First-principles data

According to HSE06, the tetragonal Sn<sub>4</sub>GeTe<sub>5</sub> (100) surface (space group No. 79) (t<sub>film</sub> = 19.7 Å) has an ionisation energy of 4.58 eV. According to OFR2, neutral Au<sub>Bi</sub> in cubic BiAuAs (space group No. 198) (24-atom supercell, referenced to the pure elements) (remark: doubtful: it includes the strain energy of another functional's geometry) has a defect formation enthalpy ΔH<sub>f</sub> of 1.02 eV. According to HSE06, neutral V<sub>Mg</sub> in tetragonal MoZr<sub>2</sub>Mg (space group No. 123) (32-atom supercell, referenced to the pure elements) (remark: doubtful: it includes the strain energy of another functional's geometry) has a defect formation enthalpy ΔH<sub>f</sub> of 1.68 eV. At the r2SCAN level, the (100) surface of BaZn2AlGe (space group I4mm) (13.3 Å film) shows a DOS within ~0.2 eV of E<sub>F</sub> of 0.361 states/eV per atom. At the r2SCAN level, neutral V<sub>N</sub> (site 2 of 6) in trigonal AlGa<sub>3</sub>N<sub>3</sub>P (space group No. 156) (48-atom supercell, referenced to the pure elements) shows a defect formation enthalpy ΔH<sub>f</sub> of 5.94 eV. At the PBEsol level, neutral V<sub>Sr</sub> (4-fold site) in tetragonal BiSr<sub>5</sub>As<sub>2</sub> (space group No. 140) (32-atom supercell, referenced to the pure elements) shows a defect formation enthalpy ΔH<sub>f</sub> of 1.52 eV. At the r2SCAN level, the orthorhombic Zr<sub>2</sub>HfN (100) surface (space group No. 36) (t<sub>film</sub> = 8.0 Å) shows a surface energy γ of 2.18 J/m^2. According to r2SCAN, the tetragonal NiPt<sub>2</sub> (001) surface (space group No. 139) (t<sub>film</sub> = 5.5 Å) has a DOS within ~0.2 eV of E<sub>F</sub> of 0.977 states/eV per atom, a spin polarization near the Fermi level of -61.74 %, a highest spin magnetic moment among all atomic sites of 1.166 Bohr magnetons and an orbital magnetic moment of the most magnetic element of 0.042 Bohr magnetons. According to PBEsol, orthorhombic Al<sub>3</sub>Co<sub>3</sub>Nb<sub>2</sub>TaLi<sub>3</sub> (space group No. 44) has a G<sub>VRH</sub> of 103.5 GPa, a Young's modulus E in the Hill approximation of 254.8 GPa, a maximum zone-centre vibrational frequency of the computational cell of 514.1 cm-1, a ΔH<sub>mix</sub> relative to LiTaCoAl (F-43m) and LiNbCoAl (F-43m) of -0.304 meV atom⁻¹, a Poisson's ratio (Hill) of 0.231 and a longitudinal sound velocity v<sub>l</sub> (polycrystalline) of 6.508 km s⁻¹. According to LDA, a neutral La vacancy in CaLaPTe (space group R3m) (28-atom cell, from the pure elements) (remark: doubtful) has a defect formation enthalpy ΔH<sub>f</sub> of 7.22 eV. At the PBEsol level, the tetragonal AlCoIrTi (110) surface (space group No. 99) (t<sub>film</sub> = 10.6 Å) shows a DOS within ~0.2 eV of E<sub>F</sub> of 0.423 states/eV per atom. At the OFR2 level, Hf substituting for Zr in ZrNi3Ge2 (space group P63/mmc) (1 in 6) (remark: doubtful: it includes the strain energy of another functional's geometry) shows a ΔE<sub>sub</sub> of 0.31 eV. At the PBEsol level, hexagonal IrTiGe (space group No. 187) shows a DOS within ~0.4 eV of E<sub>F</sub> of 0.631 states/eV per atom. According to PBEsol, the (010) surface plane of monoclinic SrTeO<sub>4</sub> (strontium tellurate) (space group No. 13) (t<sub>film</sub> = 6.0 Å) has an ionisation energy of 5.73 eV. At the TM level, Mo<sub>V</sub> in a sheet of VSe<sub>5</sub> (1 out of 6) (remark: doubtful) shows a vacuum work function of 4.48 eV. At the PET-OMAD-S (machine-learned potential) level, the monoclinic Rb<sub>2</sub>Si<sub>2</sub>Se<sub>5</sub> (010) surface (space group No. 15) (t<sub>film</sub> = 8.0 Å) shows a surface energy γ of 0.09 J/m^2. At the HSEsol level, the rhombohedral AgBa<sub>2</sub>Si (11-20) surface (space group No. 160) (t<sub>film</sub> = 6.8 Å) shows a DOS within ~0.2 eV of E<sub>F</sub> of 0.400 states/eV per atom. According to PBEsol, neutral Sc<sub>Sn</sub> in tetragonal Sn<sub>2</sub>Sc<sub>2</sub>Mg (space group No. 127) (30-atom simulation cell) has a DOS within ~0.4 eV of E<sub>F</sub> of 0.670 states/eV per atom. According to r2SCAN, Fe<sub>Ru</sub> (site 1 of 3) in tetragonal CoRu<sub>3</sub>Ca<sub>2</sub>Ge<sub>4</sub> (space group No. 115) (1 out of 9) has a ΔE<sub>sub</sub> of 1.15 eV. According to r2SCAN, the (010) surface of In5NP2As2 (space group Cm) (4.1 Å film) has a surface energy γ of 0.51 J/m^2. According to r2SCAN+rVV10, Zr<sub>Sc</sub> in cubic Ni<sub>4</sub>ScLa (space group No. 216) (1 out of 4) has a DOS within ~0.4 eV of E<sub>F</sub> of 0.676 states/eV per atom. At the WC level, the (0001) surface plane of rhombohedral Ru (ruthenium metal) (space group No. 166) (t<sub>film</sub> = 4.3 Å) (remark: doubtful: it includes the strain energy of another functional's geometry) shows a surface energy γ of 2.78 J/m^2. At the PBEsol level, Si<sub>Sb</sub> in tetragonal BiTi<sub>2</sub>Sc<sub>2</sub>Sb (space group No. 107) (1 out of 5) shows a DOS within ~0.4 eV of E<sub>F</sub> of 1.115 states/eV per atom. According to rev-vdW-DF2, the trirutile-type lithium hexafluorogermanate (101) surface (t<sub>film</sub> = 8.1 Å) has an ionisation energy of 9.16 eV. At the r2SCAN level, Ba<sub>La</sub> in orthorhombic Al<sub>3</sub>ZnPd<sub>4</sub>La<sub>2</sub> (space group No. 21) (1 out of 8) shows a unit-cell edge length a of 6.134 Å, a unit-cell parameter b of 6.434 Å, a unit-cell parameter c of 10.07 Å, a ⟨d⟩ from the doped site to its 18 NNs of 3.449 Å and a ΔV<sub>atom</sub>/V<sub>atom</sub> of 0.959 %. At the LDA level, Ca substituting for Mg in MgWRh6 (space group P4/mmm) (1 in 4) (remark: doubtful: it includes the strain energy of another functional's geometry) shows a ΔE<sub>sub</sub> of 0.69 eV. At the r2SCAN+D3(BJ)-ATM level, tetragonal Mo<sub>4</sub>Ge<sub>3</sub>Si<sub>5</sub> (space group No. 99) shows a DOS within ~0.4 eV of E<sub>F</sub> of 0.126 states/eV per atom. According to PBEsol, In2AlN2As (space group Imm2) has a DOS within ~0.2 eV of E<sub>F</sub> of 0.044 states/eV per atom, a G<sub>VRH</sub> of 47.40 GPa, a Young's modulus E in the Hill approximation of 124.2 GPa, a Poisson's ratio (Hill) of 0.311, an empirical Vickers hardness estimate of 7.157 GPa and a longitudinal sound velocity v<sub>l</sub> (polycrystalline) of 5.448 km s⁻¹. At the r2SCAN-L level, Pd substituting for Ni (11-fold site) in Ni2Ge (space group P63/mmc) (1 in 24) (remark: doubtful: it includes the strain energy of another functional's geometry) shows a ΔE<sub>sub</sub> of 0.32 eV. At the PBEsol+D3 level, the orthorhombic LiSb<sub>3</sub>O<sub>4</sub>Cl<sub>2</sub> (110) surface (space group No. 38) (t<sub>film</sub> = 7.5 Å) (remark: doubtful: it includes the strain energy of another functional's geometry) shows a surface energy γ of 0.86 J/m^2. In the lab, undoped SiC (β (cubic, diamond-type), F-43m) shows a band gap of 2.2 eV. At the HSE12s level, Cu<sub>Si</sub> in 3C-carborundum (1 out of 27) (remark: doubtful: the moment doesn't fit the electron count, so bands are partly filled on this k-mesh) shows a calculated widest band gap in the vicinity of the Fermi level of 0.731 eV, a calculated HOMO-LUMO gap of 0.000 eV, a net magnetic moment of the simulation cell (spin only) of 1.25 Bohr magnetons and a highest spin magnetic moment among all atomic sites of 0.238 Bohr magnetons. According to SOGGA, La<sub>Ba</sub> in tetragonal RuBa<sub>2</sub>N<sub>2</sub> (space group No. 139) (1 out of 10) has a ΔE<sub>sub</sub> of -0.91 eV.